compound & symmetry & system & theory & remark & a$_{iso}$(²⁷Al) [MHz] & ²⁷Al anisotropic hyperfine constant b (A∥ = a + 2b) [MHz] \\
\hline
AlN (aluminum nitride) & - & Ca$_{\mathrm{Al}}$-Zn$_{\mathrm{Al}}$ pair, charge 0, spin 1, about C1 symmetry, nucleus: Al with 4 N at 1.86 to 1.88 Å, 5.32 Å from the atom with the most spin & r²SCAN on HSE06 geometries & the isotropic part lacks core polarization & -11.8 & 0.25 \\
alpha-aluminum oxide & R$\bar{3}$c, no. 167 & Ca$_{\mathrm{Al}}$-Y$_{\mathrm{Al}}$ pair, charge 0, spin 1/2, about C1 symmetry, nucleus: Al with 6 O at 1.85 to 1.98 Å, 1.87 Å from the atom with the most spin & DD-PBE0 on HSE06 geometries & the isotropic part lacks core polarization & -17.0 & 0.87 \\